First-principles data

Compound; Symmetry; Functional; Result; observed
manganese gallium protactinium oxide MnGaPaO5; C2/c, No. 15; r²SCAN+U shifted to the HSE06 gap; "refractive index at long wavelengths 2.16; electronic permittivity 4.68; refractive index at 589 nm 2.24; birefringence at long wavelengths 0.105; birefringence at 589 nm 0.107; Abbe number 21"; -
AcAgOSe; P4/nmm; r²SCAN shifted to the HSE06 gap; "refractive index at long wavelengths 2.50; electronic permittivity 6.23; refractive index at 589 nm 2.73; birefringence at long wavelengths 0.005; birefringence at 589 nm 0.080; onset of direct absorption at 1 per μm 1.99 eV"; -
strontium manganese rhenium oxide Sr4MnRe2O12; R-3m, No. 166; r²SCAN+U shifted to the HSE06 gap; "refractive index at long wavelengths 2.40; electronic permittivity 5.74; refractive index at 589 nm 2.08; birefringence at long wavelengths 0.105; birefringence at 589 nm 0.513; onset of direct absorption at 1 per μm 1.60 eV"; -
BaMg2MnSe4; Cmcm; r²SCAN+rVV10 shifted to the HSE06 gap; "refractive index at long wavelengths 2.41; electronic permittivity 5.81; refractive index at 589 nm 2.56; birefringence at long wavelengths 0.026; birefringence at 589 nm 0.035; onset of direct absorption at 1 per μm 3.06 eV"; -
Na2In2(HPO4)4·H2O; P-1, No. 2; r²SCAN shifted to the HSE06 gap; "refractive index at long wavelengths 1.56; electronic permittivity 2.45; refractive index at 589 nm 1.58; birefringence at long wavelengths 0.015; birefringence at 589 nm 0.015; Abbe number 74"; -
C12H32Br2CuO10; P-1, No. 2; r²SCAN+rVV10 shifted to the HSE06 gap; "refractive index at long wavelengths 1.59; electronic permittivity 2.54; refractive index at 589 nm 1.61; birefringence at long wavelengths 0.093; birefringence at 589 nm 0.115; Abbe number 35"; -
ordered K0.5Na2.5P; Immm, No. 71; r²SCAN+rVV10 shifted to the HSE06 gap; "refractive index at long wavelengths 2.67; electronic permittivity 7.12; refractive index at 589 nm 2.72; birefringence at long wavelengths 0.088; birefringence at 589 nm 0.279; onset of direct absorption at 1 per μm 0.61 eV"; -
Sb3O4F; P21/c, No. 14; r²SCAN shifted to the HSE06 gap; "refractive index at long wavelengths 2.03; electronic permittivity 4.12; refractive index at 589 nm 2.10; birefringence at long wavelengths 0.052; birefringence at 589 nm 0.062; Abbe number 21"; -
Na2Mn3Cl8; R-3m; r²SCAN+U shifted to the HSE06 gap; "refractive index at long wavelengths 1.70; electronic permittivity 2.90; refractive index at 589 nm 1.73; birefringence at long wavelengths 0.015; birefringence at 589 nm 0.016; Abbe number 42"; -
Ca3PbPo4; Pmmm, No. 47; r²SCAN shifted to the HSE06 gap with spin–orbit coupling; "refractive index at long wavelengths 3.43; electronic permittivity 11.7; refractive index at 589 nm 3.14; birefringence at long wavelengths 0.631; birefringence at 589 nm 2.059; onset of direct absorption at 1 per μm 1.21 eV"; -
coesite (SiO2); C2/c; r²SCAN shifted to the HSE06 gap; "refractive index at long wavelengths 1.57; electronic permittivity 2.46; refractive index at 589 nm 1.58; birefringence at long wavelengths 0.004; birefringence at 589 nm 0.004; Abbe number 93"; "refractive index = 1.52 (moganite, at 589 nm, mean index), size of the birefringence = 0.01 (coesite, single crystal, at 589 nm); SiO2 (amorphous): electronic permittivity = 2.25"
CsCoCl3·2H2O; Pcca; r²SCAN+U shifted to the HSE06 gap; "refractive index at long wavelengths 1.66; electronic permittivity 2.74; refractive index at 589 nm 1.68; birefringence at long wavelengths 0.063; birefringence at 589 nm 0.067; Abbe number 48"; -